SrAg4Sb2 in R-3m, (10-10) surface, 5.4 Å film by DFT (r2SCAN) (remark: doubtful) => density of states within about 0.2 eV of the Fermi level 0.455 states/eV per atom
AlNbO4 in Cmc2_1 by WC => mean electron mass 2.45 m_e
Ga2AsI in Cm, atomically thin sheet, 1 layer by r2SCAN+D3(BJ) (remark: doubtful) => electron affinity 4.32 eV
TaSSe in P6_3mc, atomically thin sheet, 1 layer by PBE+D3(BJ) => cleavage energy 0.54 J/m2
GeSiN2O in Cm, neutral vacancy on the Ge sublattice (V_Ge), 30-atom cell by DFT (PBEsol) => net spin moment of the cell 4 μB
YSeH in P-6m2, neutral vacancy on the Y sublattice (V_Y), 24-atom cell by DFT (PBEsol) => mean outward shift of the defect site's first shell of neighbours 0.055 Å, largest shift of a host atom 0.055 Å
Li2AgAlN2 (100) surface in Pmn2_1, 8.0 Å film by HSE06@PBE (remark: doubtful: the cells may differ in a second way, such as a distortion that only some of them made, so their differences needn't come from the stated change) => theoretical band gap 2.14 eV
PtNiSi2 (100) surface in Pmn2_1, 3.5 Å film by DFT (r2SCAN) => density of states within about 0.2 eV of the Fermi level 0.585 states/eV per atom
TaHfSe4 in P-6m2, Br substituting for Se (next to 3 Hf), 1 in 16 by PBE+D3(BJ) => density of states within about 0.4 eV of the Fermi level 0.547 states/eV per atom
perovskite MgGeO3 in Pnma by PBEsol+D3(BJ) => mean electron mass 0.38 m_e
CaBGeP (100) surface in P4/nmm, 8.0 Å film by DFT (LDA) (remark: doubtful) => density of states within about 0.2 eV of the Fermi level 0.276 states/eV per atom
Cr3Se4 in C2/m by PET-OMat-S (machine-learned potential) => volume 20.1 Å³/atom
C40 VSi2 (0001) surface, 10.5 Å film by DFT (PBEsol) => mean distance to the nearest neighbour 2.475 Å, distance between the film's outermost nuclei 8.560 Å, shortest distance between two atoms 2.432 Å
Ag2CuAl2 (010) surface in Immm, 5.9 Å film by DFT (LDA) => density of states within about 0.2 eV of the Fermi level 0.455 states/eV per atom
MgS, (001) film, about 10 Å thick, with Sn for the outermost Mg by DFT (PBEsol) => electron affinity 3.66 eV
AlGa3Se2S2, atomically thin sheet by DFT (PBE) => mean distance to the nearest neighbour 2.415 Å, height between the outermost atoms 4.776 Å, lattice constant a 3.721 Å, lattice constant b 6.443 Å, mean distance from Al to its 4 nearest neighbours 2.458 Å, mean distance from Ga to its 4 nearest neighbours 2.446 Å
spinel LiTi2O4 in Fd-3m by GFN1-xTB (tight binding) => density of states within about 0.4 eV of the Fermi level 0.500 states/eV per atom
Hf2SiSn (010) surface in P2_1/m, 3.9 Å film by DFT (PBEsol) => work function 4.33 eV
half-Heusler GdPtBi, neutral interstitial Bi (Bi_i), 24-atom cell by DFT (r2SCAN) (remark: doubtful) => net spin moment of the cell 56.11 μB, largest spin moment on one atom 7.028 μB
PbCrO4 in Cmmm, (010) surface, 6.7 Å film by MACE-MPA-0 (machine-learned potential) => surface energy 0.50 J/m2
GaAl3P3As (11-20) surface in R3m, 9.7 Å film by DFT (LDA) => theoretical smallest direct gap 1.166 eV
Ir3Te4Se4 in P-1, substitutional Br on the Se site (Br_Se) (3-fold site), 1 in 12 by DFT (PBE) (remark: doubtful: it includes the strain energy of another functional's geometry) => substitution energy 0.23 eV
InS, atomically thin sheet by DFT (PBE) => lattice constant a 3.919 Å, mean distance to the nearest neighbour 2.551 Å, height between the outermost atoms 5.183 Å, mean distance from In to its 4 nearest neighbours 2.620 Å
Al2NP in R-3m, substitutional C on the N site (C_N), 1 in 7 by DFT (r2SCAN) => lattice constant a 3.136 Å, lattice constant c 16.59 Å, mean distance from the doped site to its 6 nearest neighbours 2.109 Å, change in volume per atom -0.147 %
orthorhombic MgGeN2 (100) surface, 13.8 Å film by MACE-MPA-0+D3(BJ) (machine-learned potential) => surface energy 2.11 J/m2
L12 Fe3Ni in Pm-3m, (111) surface, 4.0 Å film by DFT (PBEsol) => surface energy 2.48 J/m2
ZrTiSi2 (010) surface in Pmc2_1, 15.4 Å film by DFT (r2SCAN) => density of states within about 0.2 eV of the Fermi level 0.578 states/eV per atom
MgHg2 in I4/mmm, (100) surface, 5.9 Å film by DFT (PBE) (remark: doubtful) => density of states within about 0.2 eV of the Fermi level 0.554 states/eV per atom
Sc2Ge2S5 in P-3m1, atomically thin sheet, 2 layers by rev-vdW-DF2 => cleavage energy 0.29 J/m2
cubic perovskite KZnF3 in Pm-3m, Ag substituting for Zn, 1 in 8 by DFT (PBE) => lattice constant a 4.168 Å, mean distance from the doped site to its 6 nearest neighbours 2.216 Å, change in volume per atom 2.930 %
SnSi2CGe2 (100) surface in Imm2, 5.8 Å film by DFT (PBEsol) => work function 4.74 eV
As2Sb2SeTe2S3, atomically thin sheet by MACE-MPA-0 (machine-learned potential) => energy of formation -0.10 eV/atom